According to r²SCAN+rVV10, a metal–ferroelectric–metal stack (P4mm PbZr0.5Ti0.5O3 (001) film, TiN (001) electrodes, short-circuited) (16 cation planes thick, ending in (Zr,Ti)O2 below and PbO above, ordered alloy, rock-salt TiN strained to fit the film, abrupt single-domain model, polarized away from the top interface) (remark: not checked against measurements; the electrode is strained by up to 5.5%; sensitive to spin; carriers spilled into the film in r2SCAN+rVV10, so barriers and fields reflect a pinned band edge, not the interface) has an electric displacement field in the film's middle of 80.6 μC/cm².